formula & symmetry & functional & remark & result \\
\hline
orthorhombic Lu$_{2}$Mo$_{4}$Ga$_{3}$C$_{3}$ & #63 & r2SCAN & - & shear modulus 94 GPa; Young's modulus 238 GPa \\
Pt (110) [Fm-3m] on top of BeS (110) [F-43m] & - & r²SCAN+rVV10 & - & shortest distance across 2.26 Å; interface dipole 0.214 eV \\
tetragonal MgAl$_{2}$Te$_{2}$O$_{10}$ & #136 & r2SCAN & - & energy of formation -2.11 eV per atom \\
hexagonal ordered W$_{0.5}$Mo$_{0.5}$C & #187 & r2SCAN & - & volume 10.4 Å³ per atom \\
Na$_{2}$O (111) [Fm-3m]/RbHoO$_{2}$ (10-11) [R-3m] heterointerface, fit 3 & - & r²SCAN+rVV10 with HSE06 band edges & 4f levels left out & valence offset (film less substrate) 1.47 eV; conduction offset (film less substrate) -0.00145 eV \\
Ta$_{3}$B$_{2}$ (111) [P4/mbm] on top of BaSnO$_{3}$ (110) [Pm-3m] & - & r²SCAN+rVV10 & - & shortest distance across 1.44 Å; interface dipole 0.185 eV \\
Pt (100) [Fm-3m]/ZrSiO$_{4}$ (110) [I4$_{1}$/amd] & - & r²SCAN+rVV10 with HSE06 band edges & this method failed a lab check: a barrier's change between two metals on one substrate & electron barrier 2.33 eV; hole barrier 4.16 eV \\
P-3m1 TiTe2(0001) on Fm-3m KCl(100) & - & r²SCAN+rVV10 & this method failed a lab check: work of separation & work of separation 0.227 J/m² \\
ScB$_{2}$ (10-11) [P6/mmm] on top of CaO (100) [Fm-3m] & - & r²SCAN+rVV10 & - & shortest distance across 2.19 Å; interface dipole 1.94 eV \\
Fm-3m Au(111) on Pna21 MgSiN2(010) & - & r²SCAN+rVV10 with HSE06 band edges & this method failed a lab check: a barrier's change between two metals on one substrate & electron barrier 3.29 eV; hole barrier 2.30 eV \\
BeS (110) [F-43m]/InGaZnO$_{4}$ (11-20) [R3m] heterointerface & - & r²SCAN+rVV10 with HSE06 band edges & - & valence offset (film less substrate) 1.41 eV; conduction offset (film less substrate) 2.50 eV \\
NaCl (100) [Fm-3m] on top of BaNb$_{2}$O$_{6}$ (001) [C222$_{1}$], fit 2 & - & r²SCAN+rVV10 & - & work of separation 0.648 J/m²; shortest distance across 2.38 Å; interface dipole -0.473 eV \\
1L-GaS in contact with TiN (100) & - & r²SCAN+rVV10 with HSE06 band edges & this method failed a lab check: a barrier's change between two contacts, against spectra & electron barrier 0.254 eV; hole barrier 3.02 eV \\
PtCoO$_{2}$ (01-12) [R-3m] on top of SnO$_{2}$ (110) [P4$_{2}$/mnm], fit 3 & - & r²SCAN+rVV10 & this method failed a lab check: work of separation & work of separation 1.35 J/m² \\
RuO$_{2}$ (100) [P4$_{2}$/mnm] on top of GaN (110) [F-43m] & - & r²SCAN+rVV10 & - & shortest distance across 1.86 Å; interface dipole 0.314 eV \\
TaO$_{2}$ (100) [P4$_{2}$/mnm]/K$_{2}$Te (111) [Fm-3m] & - & r²SCAN+rVV10 with HSE06 band edges & this method failed a lab check: a barrier's change between two metals on one substrate & electron barrier 0.798 eV; hole barrier 1.98 eV \\